{"compound": "TiNbSe4", "space_group": "P-3m1", "method": "rVV10", "lowest optical-branch frequency at the BZ center (negative for an imaginary mode) [cm^-1]": 28.06}
{"compound": "Ba2LiAuAs2", "space_group": "P-6m2", "method": "HSE", "volume per atom [A^3/atom]": 27.3}
{"compound": "Ga2SeTe2", "space_group": "Imm2", "method": "r²SCAN", "remark": "doubtful", "electron effective mass [m_e]": 0.16}
{"compound": "cobalt monoboride", "space_group": "P63/mmc", "method": "r²SCAN+rVV10", "calculated Eg [eV]": 0.00, "lab value": "CoB (Pnma): band gap 0 eV (a metal, no gap)"}
{"compound": "ordered Ge0.6Sn0.4Se0.2Te0.8", "space_group": "I4mm", "method": "TASK", "remark": "doubtful: the gap is so narrow that the bands may be inverted", "hole eff. mass (directional harmonic avg.) [m_e]": 0.094}
{"compound": "SrCaPt2Mg", "space_group": "Imm2", "method": "GGA-PBEsol", "E_f [eV atom⁻¹]": -0.78}
{"compound": "Mn2Ni3Cu", "space_group": "P4/mmm", "system": "on the lattice of Mn2Pd3Cu", "method": "HSEsol", "remark": "doubtful: it relaxed to a cell whose proportions differ from the given one's by over 8%", "calculated Eg [eV]": 0.00}
{"compound": "W5Pb", "space_group": "Cmmm", "method": "GGA-PBEsol", "calculated Eg [eV]": 0.00}